Computed values

1. BaClF [P63/mmc]: r2SCAN0 net magnetization 0.00 Bohr magnetons per atom
2. RbCuHgF6 [Cccm]: DFT-r2SCAN net magnetization 0.00 Bohr magnetons per atom
3. Rb2MoSe4 [Pnma]: HSEsol net magnetization 0.00 Bohr magnetons per atom
4. As3CuSr2Zn2 [P6_3/mmc]: DFT-HSE06 net magnetization 0.00 Bohr magnetons per atom